Si(CH3)3N(CH3)2(ads) on clean Ag(111), intact molecule, surface coverage 0.87 nm^-2 by rev-vdW-DF2 (remark: the same calculation in r2SCAN+rVV10 missed its lab check) -> adsorption energy (negative if bound) -0.65 eV
corundum-type Ga2O3, point defect Ar_i by G₀W₀@r2SCAN + r2SCAN relaxation energies (remark: the carriers may be the host's own; a lower state may be missing; an unsure finite-size correction; the host's gap may be too narrow; the carriers probably lie mostly on the host's atoms; not converged with the cell's size; not checked against measurements) -> (2+/3+) defect level above the top of the valence band 0.95 eV